Simulation summary

Q: What does PBE+D3(BJ) give for TaSnSe₄ (P3̄m1)?
A: The ρ is 7.306 g/cc, the mean nearest-neighbour distance is 2.657 Å, the a-axis lattice constant is 3.648 Å, the c-axis lattice parameter is 12.14 Å and the mean distance d_avg of the 6 nearest atoms from the Ta site is 2.632 Å.

Q: What does PBE give for LaSnScTiO₆ (F4̄3m)?
A: The ρ is 5.732 g/cc, the mean nearest-neighbour distance is 2.139 Å, the a-axis lattice constant is 8.027 Å and the mean distance d_avg of the 6 nearest atoms from the Sc site is 2.064 Å.

Task: estimate the PBEsol result for ZrIn (Pm3̄m).
Answer: ρ 7.947 g/cc, mean nearest-neighbour distance 3.035 Å, a-axis lattice constant 3.505 Å and mean distance d_avg of the 8 nearest atoms from the Zr site 3.035 Å

Task: estimate the PBEsol result for AlBP₂ (Cm).
Answer: ρ 2.501 g/cc, mean nearest-neighbour distance 2.047 Å, a-axis lattice constant 14.33 Å, unit cell dimension b 3.290 Å, c-axis lattice parameter 10.28 Å and β angle of the conventional unit cell 124.9 deg

Task: estimate the PBE result for V₆AlSiC₄ (P6̄m2).
Answer: ρ 5.253 g/cc, mean nearest-neighbour distance 2.128 Å, a-axis lattice constant 2.920 Å, c-axis lattice parameter 17.50 Å and V-site bond distance averaged over the first neighbor shell 2.047 Å

Task: estimate the r²SCAN result for Ca₃SiTe (P6̄m2).
Answer: ρ 3.027 g/cc, mean nearest-neighbour distance 3.107 Å, a-axis lattice constant 4.829 Å, c-axis lattice parameter 7.495 Å and mean distance d_avg of the 7 nearest atoms from the Te site 3.380 Å

Q: What does PBEsol give for Ba₂AgSb (Fm3̄m) (+1.5% equibiaxial strain in (001))?
A: The ρ is 5.933 g/cc, the mean nearest-neighbour distance is 3.579 Å, the minimum first-shell distance around Sb is 3.579 Å, the maximum first-shell Sb–neighbour separation r_max is 3.579 Å and the lattice strain Δd/d0 of the (001) planes is -0.936 %.

Task: estimate the PBEsol result for NbMoN2 (P4/mmm).
Answer: ρ 8.833 g/cc, mean nearest-neighbour distance 2.166 Å, a-axis lattice constant 3.068 Å, c-axis lattice parameter 4.332 Å and mean distance d_avg of the 6 nearest atoms from the Mo site 2.168 Å

Q: What does PBEsol give for TaNbP2 (P-6)?
A: The ρ is 7.946 g/cc, the mean nearest-neighbour distance is 2.418 Å, the a-axis lattice constant is 6.143 Å, the c-axis lattice parameter is 6.442 Å and the mean distance d_avg of the 5 nearest atoms from the P site is 2.471 Å.

Q: What does PBEsol give for VZr₂TaSi₄ (Pmmm)?
A: The ρ is 6.957 g/cc, the mean nearest-neighbour distance is 2.590 Å, the a-axis lattice constant is 3.654 Å, the unit cell dimension b is 4.541 Å, the c-axis lattice parameter is 7.577 Å and the mean distance d_avg of the 4 nearest atoms from the V site is 2.523 Å.

Task: estimate the PBE result for PdCo (P6̄m2).
Answer: ρ 10.26 g/cc, mean nearest-neighbour distance 2.636 Å, a-axis lattice constant 2.696 Å, c-axis lattice parameter 4.254 Å and mean distance d_avg of the 12 nearest atoms from the Pd site 2.666 Å

Q: What does PBEsol give for Ti₃Ni₃Ge₂Si (P6̄)?
A: The ρ is 6.839 g/cc, the mean nearest-neighbour distance is 2.411 Å, the a-axis lattice constant is 6.127 Å, the c-axis lattice parameter is 3.682 Å and the mean distance d_avg of the 8 nearest atoms from the Ni site is 2.526 Å.